the reaction CH3C(C)O* → CH2C(C)O* + H* on Ru(10-15) was studied in r²SCAN+rVV10//rev-vdW-DF2 (remark: the same calculation in rev-vdW-DF2 missed its lab check), where its forward activation barrier from the adsorbed reactant equals 0.34 eV. the reaction BH2OH* → BH2* + OH* on Mo(110) was studied in r²SCAN+rVV10//rev-vdW-DF2 (remark: the same calculation in rev-vdW-DF2 missed its lab check), where its forward activation barrier from the adsorbed reactant equals 0.73 eV and its transition-state energy referenced to the vapour-phase reactant equals -1.69 eV.